Simulation summary

Formula, System, Method, Result
F2 adsorbed on the clean W(110) surface, "coverage 0.88 per nm², reacted: split into 2 × F (on W), 1 F-F bond opened", r2SCAN+rVV10, net Bader charge on the adsorbate's original atoms -1.44 e; work function change on adsorption 0.07 eV
"F2 on Ir(111) precovered with 0.25 ML O in fcc sites, (2×2) cell", "coverage 0.98 per nm², reacted: split into 2 × F (on Ir), 1 F-F bond opened", r2SCAN+rVV10, net Bader charge on the adsorbate's original atoms -1.15 e; work function change on adsorption 0.73 eV
"XeF2 on a (2×2)-O overlayer at hcp hollows on Ru(0001), θ_O = 1/4 ML", "coverage 0.99 per nm², reacted: split into Xe (on Ru) and 2 × F (on Ru), 2 Xe-F bonds opened", r2SCAN+rVV10, net Bader charge on the adsorbate's original atoms -1.14 e; work function change on adsorption 0.17 eV
SiH3N(CH3)2/Ni(111) (clean surface), "coverage 1.20 per nm², reacted: split into SiC2H8N (on Ni) and H (on Ni), 1 Si-H bond opened", r2SCAN+rVV10, net Bader charge on the adsorbate's original atoms -0.01 e; work function change on adsorption -1.00 eV; magnitude of the adsorbate's Hirshfeld spin moment 0.04 μB